Calculated properties

At the HSE06 level, GaN (wurtzite), Sc content 16.7% of all cation sites, adjacent basal planes filled in turn by Sc (no external stress, supercell composition Ga40Sc8N48) (remark: this method missed its lab check) shows a calculated band gap (counting any defect levels) of 3.37 eV.